First-principles data

Task: estimate the HSE06+D3 result for tetragonal BeSe in P4/nmm (+1% strain along [100], no Poisson relaxation).
Answer: average distance from each atom to its closest neighbor 2.242 Å, distance from beryllium to the closest atom in its first coordination shell 2.242 Å and maximum first-shell bond length around beryllium 2.251 Å

Task: estimate the DFT (r2SCAN) result for zinc-blende GaSb (+4.5% shear, axes [110] and [001]).
Answer: average distance from each atom to its closest neighbor 2.631 Å, distance from gallium to the closest atom in its first coordination shell 2.631 Å and maximum first-shell bond length around gallium 2.682 Å

Q: What does DFT (r2SCAN) give for tetragonal Rb₂AuH₅ in I4mm (with the lattice vectors of Cs₂AuH₅)?
A: The average distance from each atom to its closest neighbor is 2.054 Å and the mean Rb-site bond distance (CN = 10) is 3.262 Å.

Q: What does hybrid DFT (HSE06) give for In3AlP2As2 in Amm2 (+1.5% uniaxial strain along [001], other dimensions held)?
A: The average distance from each atom to its closest neighbor is 2.510 Å, the distance from phosphorus to the closest atom in its first coordination shell is 2.467 Å and the maximum first-shell bond length around phosphorus is 2.605 Å.

Task: estimate the DFT (r2SCAN) result for Hf2TaNbGe2 in Immm (+1.5% shear strain between [001] and [010]).
Answer: average distance from each atom to its closest neighbor 2.751 Å, distance from tantalum to the closest atom in its first coordination shell 2.724 Å and maximum first-shell bond length around tantalum 2.773 Å

Q: What does DFT (r2SCAN) give for InAl4P4Sb in R3m (+3% uniaxial strain along [11-20], other dimensions held)?
A: The average distance from each atom to its closest neighbor is 2.414 Å, the distance from phosphorus to the closest atom in its first coordination shell is 2.367 Å and the maximum first-shell bond length around phosphorus is 2.540 Å.

Task: estimate the DFT (r2SCAN) result for orthorhombic Mo₂ZrN in Cmmm (with the lattice vectors of Hf₂ZrN).
Answer: average distance from each atom to its closest neighbor 2.245 Å and mean Mo-site bond distance (CN = 2) 2.183 Å

Task: estimate the DFT (r2SCAN) result for monoclinic LaLuSi₂O₇ in C2 (with the lattice vectors of YLuSi₂O₇).
Answer: average distance from each atom to its closest neighbor 1.725 Å and mean La-site bond distance (CN = 6) 2.395 Å